Formula & Space group & System & Functional & Remark & Result \\
\hline
the gas-phase dissociation SiEtCl⁺ → SiEt + Cl⁺ & - & - & ωB97M-V//ωB97X-D3(BJ) & not checked against measurements & D(0 K) 9.26 eV \\
aluminum nitride & - & phosphorus replacing aluminum (PAl), charge -1, spin 1/2, about Cs symmetry, nucleus: Al with 4 N at 1.87 to 1.94 Å, 3.09 Å from the atom with the most spin, mean of 2 alike & HSE06 & this charge is never the stable one; the isotropic part lacks core polarization & isotropic hyperfine parameter a for ²⁷Al 6.60 MHz; ²⁷Al anisotropic hyperfine constant b (A∥ = a + 2b) 0.69 MHz \\
amorphous InGaZnO4 & - & O atom (bonded to 2 Ga and 1 Zn; to 3 Ga without the defect; 1.62 Å from the defect) at an O vacancy (charge 0; the missing O was bonded to 2 Ga and 1 Zn; nearest metals Ga at 1.1 Å, Zn at 2.1 Å, Ga at 2.8 Å, Ga at 3.0 Å and Ga at 3.2 Å) & HSE06 on r2SCAN geometries & such values missed their lab check; a learned potential made the glass & ¹⁷O C_Q 4.39 MHz \\
cyclo[CCCHCHCHCH](ads) on Ru(0001) & - & - & optB88-vdW//rev-vdW-DF2 & the same calculation in rev-vdW-DF2 missed its lab check & E$_{form}$ using CH$_4$ gas and H$_2$ gas as references 5.83 eV \\
Ni(CO)$_3$ adsorbate on the Ni/Si-terminated NiSi(111) slab with a pre-existing Si adlayer of 5.2 atoms nm⁻² & - & 1.16 nm² cell & rev-vdW-DF2 & - & q$_{ads}$ (Bader) -0.17 e; adsorbate-induced work function change -0.06 eV; highest harmonic vibrational frequency of the adsorbate 2054 cm-1 \\
rutile TiO$_2$ & - & (100) film at +3% biaxial strain, space group Pnn2 & r2SCAN+rVV10 & not checked against measurements & average distance from Ti to its bonded neighbors 1.960 angstrom; minimum first-shell bond length R$_{min}$ of Ti 1.884 angstrom; effective coordination number (ECN) of titanium 5.7; maximum titanium offset with respect to its site in the ideal structure 0.13 angstrom; maximum oxygen offset with respect to its site in the ideal structure 0.06 angstrom \\
perovskite SrTiO$_3$ with 1 Ti replaced by In and 1 O by F in a supercell of 8 formula units & - & lowest arrangement found, stress-free, space group P1, pseudocubic axes a ≤ b ≤ c, single domain at 0 K and fixed strain & GGA-PBEsol & the same calculation in r2SCAN+rVV10 missed its lab check; the cell is polar, so this may be a frozen ferroelectric's response; omits the quantum motion that keeps real SrTiO3 non-polar & avg. static dielectric constant κ 91.9; a-axis static dielectric constant 117; static κ along the b axis 97.4; ε$_c$(0) 60.8 \\
aqueous conversion of [MoO2(C2H5O2)(OH)(H2O)] (distorted octahedral, singlet, ligand bound by 1 alcohol O and 1 alcohol OH, protonated at coordinated alcohol O) to [MoO2(C2H6O2)(OH)2] (trigonal bipyramidal, singlet, ligand bound by 1 alcohol OH, protonated at alcohol O and coordinated alcohol O) & - & balanced by liquid water; ligand, in any protonation state: ethylene glycol & ωB97M-V/SMD//B3LYP-D4 with no outer waters & not checked against measurements & ΔG⦵ at 25 °C 12.9 kJ mol⁻¹ \\
reaction Mo((CH3)3CN)(N(CH3)2)* → Mo((CH3)3CN)* + N(CH3)2* on Si-terminated hexagonal MoSi2(10-11) & - & - & harmonic transition-state theory on RPBE//rev-vdW-DF2 & the surface itself rearranges; no saddle, and the path may rise further & log₁₀ of the forward rate constant k$_f$ (s⁻¹) at 200 °C 13.0; log₁₀ of the forward rate constant k$_f$ (s⁻¹) at 300 °C 13.1; log₁₀ of the forward rate constant k$_f$ (s⁻¹) at 400 °C 13.1; log10(k$_{rev}$/s⁻¹) at 300 °C, per site at unit coverages 5.5 \\
rutile stannic oxide & P4$_2$/mnm, tetragonal & interstitial hydrogen (H$_\text{i}$), charge +1, no free-carrier scattering, 1e20 defects/cm³ & r2SCAN + T-matrix and Boltzmann transport & this method missed its lab check on dopants that give free carriers; the defect's scattering is probably a little low & κ$_L$ (⊥ c, 300 K) 36.3 W/m-K; c-axis lattice thermal conductivity κ$_L$ at room temperature 52.9 W/m-K \\
gas-phase reaction Ba(nacnac)2 → Ba(nacnac) + nacnac & - & nacnac: N,N'-dimethyl-2,4-pentanediiminato & ωB97M(2)//PBE0-D3(BJ) & not checked against measurements & DH_298 (bond dissociation enthalpy) 365.9 kJ mol⁻¹ \\
LiMg2Tl & Fm-3m & - & PBEsol + Boltzmann transport with electron-phonon scattering & the same calculation in r2SCAN missed its lab check; the lattice has imaginary phonons at 295 K in one or more functionals & phonon-limited electrical resistivity at 295 K 32.0 micro-ohm cm; electron mean free path at 295 K, ρλ/ρ$_{ph}$ 6.03 nm \\
Mo-site Rh in free-standing 2H-MoS$_2$ single layer & - & - & HSE06 & - & favoured charge state q for E$_F$ in the middle of the gap 0.00 e; maximum stable defect charge q$_{max}$ 1 e; lowest stable charge state -1 e \\
(2×1)-reconstructed Si$_{0.5}$Ge$_{0.5}$(100) with each dimer atom capped by a single H & - & F atom (in C4F6; bonded to C; F-C 1.34 Å; one of 3 alike) of reacted hexafluorobutadiene (inserted into a surface Ge-Si bond), coverage 0.82 per nm² & HSE06 ΔSCF on r2SCAN+rVV10 geometries & its lab check passed, but had no case like this; one random arrangement of the alloy; other products may be lower & E$_B$(F 1s) (adsorbate-free surface E$_{vac}$ = 0, calibrated to one experimental line) 691.97 eV \\
•C≡Si_3 centre near the polar-face 4H-SiC/SiO$_2$ interface & - & 0.8 Å into the 4H-SiC from interface 2, the C face, (000-1), of 4H-SiC against SiO2, total charge 0, reaction: C-H + H2O → C-OH + H2 & RPBE & one path at one site in one model; not checked against measurements & back-reaction barrier, E$_b$,rev 3.69 eV \\
a single Mo adatom on Pt(111) & - & - & GGA-PBEsol & the same calculation in r2SCAN+rVV10 missed its lab check on barriers & lowest hopping diffusion barrier 0.427 eV \\